{"compound": "Cs₃Te₂S", "space_group": "No. 189", "method": "r2SCAN+rVV10 shifted to the HSE06 gap", "computed onset above band gap [eV]": 1.85, "onset of direct absorption at 10 per μm [eV]": 3.40, "direct absorption at 589 nm [per μm]": 0.30, "efficiency of an ideal solar cell 0.5 μm thick by direct absorption [%]": 5.3}
{"compound": "Zn₃Ag₂La₃", "space_group": "No. 63", "method": "r2SCAN", "permittivity at 633 nm (ε1)": -11, "permittivity at 633 nm (ε2)": 14}
{"compound": "Y6BiS4", "space_group": "Cmcm", "method": "r2SCAN", "colour CIELAB (L*)": 74, "colour CIELAB (a*)": 1, "colour CIELAB (b*)": 19, "colour CIELAB (C*)": 19}
{"compound": "Al₂Y₆CO", "space_group": "No. 225", "method": "r2SCAN", "states at the Fermi level per eV per atom of its element (Y 4d)": 0.64, "states at the Fermi level per eV per atom of its element (Al 3p)": 0.015, "states at the Fermi level per eV per atom of its element (C 2p)": 0.031, "states at the Fermi level per eV per atom of its element (O 2p)": 0.023}
{"compound": "RuRh₃Sr₈O₁₆", "space_group": "No. 82", "method": "r2SCAN", "shear modulus [GPa]": 60.3, "Young's modulus [GPa]": 158, "Poisson ratio": 0.31, "density [g/cm³]": 5.91, "hydrostatic bulk modulus [GPa]": 137, "universal anisotropy index": 0.26}
{"compound": "NaRu2P2", "space_group": "I4/mmm", "method": "r2SCAN", "formation energy [eV/atom]": -0.70}
{"compound": "BaCoAs₂O₈", "space_group": "No. 148", "method": "r2SCAN+U", "mean Bader basin volume (Ba) [Å³]": 25.0, "mean Bader basin volume (Co) [Å³]": 6.5, "mean Bader basin volume (As) [Å³]": 7.6, "mean Bader basin volume (O) [Å³]": 13.7}
{"compound": "Zn₂P₂S₆", "space_group": "No. 12", "method": "r2SCAN+rVV10", "bulk over shear modulus": 1.73, "longitudinal sound speed [km/s]": 4.45, "transverse sound speed [km/s]": 2.54, "mean sound speed [km/s]": 2.82, "Debye temperature [K]": 311, "minimum lattice thermal conductivity [W/(m K)]": 0.72}